| compound | space group | functional | minimum Hf–S interatomic distance [angstrom] | minimum Hf–Te interatomic distance [angstrom] |
|---|---|---|---|---|
| Hf3Te4S2 | P3m1 | r2SCAN+rVV10 | 2.56 | 2.86 |